Task: estimate the r2SCAN+rVV10//rev-vdW-DF2 result for the surface reaction Mo(NH)I3(ads) → Mo(HI)NI2(ads) on Mo/N-terminated β-Mo2N(001) (remark: this method puts whole depositions too far uphill; the program warned about an electronic state).
Answer: reaction energy E_rxn, non-interacting separate adsorbates 2.12 eV

Q: What does DFT-r2SCAN give for diffusion of the pair of substitutional C and a vacancy on Si sites along the (101) twin boundary in MnP-type NiSi (remark: not checked against measurements)?
A: The segregation energy relative to the same defect in bulk NiSi (negative = favourable) is -0.24 eV.